Calculated properties

Task: estimate the HSE06 hybrid DFT result for AlCa3Na3Sb4 (space group P6_3mc).
Answer: computed least direct gap 1.00 eV

Task: estimate the HSE06 hybrid DFT result for ZrSi2O6 (space group C2/c).
Answer: computed least direct gap 6.96 eV, computed band gap with spin-orbit coupling 6.87 eV, density 3.49 g/cm³ and energy above competing phases 48 meV/atom

Q: What does HSE06 hybrid DFT give for AgK2P (space group Cmcm)?
A: The computed least direct gap is 1.94 eV and the computed band gap with spin-orbit coupling is 1.83 eV.

Task: estimate the HSE06 hybrid DFT result for Bi2O6S (space group C2/c).
Answer: computed least direct gap 4.33 eV and computed band gap with spin-orbit coupling 3.37 eV

Q: What does HSE06 hybrid DFT give for Mg3MoN4 (space group Pmn2_1)?
A: The computed least direct gap is 4.34 eV.

Task: estimate the HSE06 hybrid DFT result for CuHoPbSe3 (space group Pnma) (remark: 4f levels left out).
Answer: computed least direct gap 2.14 eV

Task: estimate the HSE06 hybrid DFT result for KLiZnP2O7 (space group P21/c).
Answer: computed least direct gap 6.50 eV

In the lab, O4SeTe (Cc) shows a density of 4.927 g/cm³ (X-ray diffraction).
Q: What does HSE06 hybrid DFT give for O4SeTe (space group Ima2)?
A: The computed least direct gap is 4.44 eV, the computed band gap with spin-orbit coupling is 4.15 eV, the density is 4.63 g/cm³ and the energy above competing phases is -22 meV/atom.

Task: estimate the r2SCAN meta-GGA result for ordered CuGaTe1.5S0.5 (space group C2).
Answer: computed least direct gap 0.77 eV

Task: estimate the HSE06 hybrid DFT result for ordered Sn0.25Ge0.75Te (space group R3m).
Answer: computed least direct gap 0.22 eV and computed band gap with spin-orbit coupling 0.18 eV

Task: estimate the HSE06 hybrid DFT result for Ag2BInSe4 (space group I-4).
Answer: computed least direct gap 1.65 eV, computed band gap with spin-orbit coupling 1.51 eV, density 5.80 g/cm³ and energy above competing phases 30 meV/atom

Q: What does HSE06 hybrid DFT give for NaGeTe2 (space group P-1)?
A: The computed least direct gap is 1.22 eV.

Q: What does HSE06 hybrid DFT give for As2Sb4Se3 (space group C2/m)?
A: The computed least direct gap is 0.10 eV and the computed band gap with spin-orbit coupling is 0.00 eV.

Q: What does HSE06 hybrid DFT give for BaO6SrWY (space group P-1)?
A: The computed least direct gap is 0.93 eV.

Task: estimate the HSE06 hybrid DFT result for TlIn2GaTe4 (space group I222).
Answer: computed least direct gap 0.55 eV and computed band gap with spin-orbit coupling 0.42 eV

Task: estimate the HSE06 hybrid DFT result for ordered Mg0.4Cd0.6S (space group I-4m2).
Answer: computed least direct gap 2.92 eV

Task: estimate the HSE06 hybrid DFT result for Ag2CdGeTeSe3 (space group Cm).
Answer: computed least direct gap 0.69 eV

Task: estimate the HSE06 hybrid DFT result for Mg2AsN3 (space group Cmc21).
Answer: computed least direct gap 4.25 eV

Experimentally, As2Pb2S5 (P21) has a band gap of 1.64 eV (polycrystal).
Task: estimate the HSE06 hybrid DFT result for dufrenoysite As2Pb2S5.
Answer: computed least direct gap 2.29 eV

Q: What does HSE06 hybrid DFT give for sodium hexahydroxostannate (space group P-3)?
A: The computed least direct gap is 5.93 eV.

In experiments on ZnSnP2 (I-42d), the band gap is 1.45 eV (298 K).
Q: What does HSE06 hybrid DFT give for ordered chalcopyrite zinc tin phosphide?
A: The computed least direct gap is 1.73 eV.

Q: What does HSE06 hybrid DFT give for Ag2NiO2Se2Sr2 (space group I4/mmm)?
A: The computed least direct gap is 1.76 eV and the computed band gap with spin-orbit coupling is 1.76 eV.

Q: What does HSE06 hybrid DFT give for cubic Sr2Si (space group Fm-3m)?
A: The computed least direct gap is 0.77 eV and the computed band gap with spin-orbit coupling is 0.74 eV.

Task: estimate the HSE06 hybrid DFT result for stannite CuZn2GaSe4 (space group I-42m).
Answer: computed least direct gap 1.86 eV and computed band gap with spin-orbit coupling 1.78 eV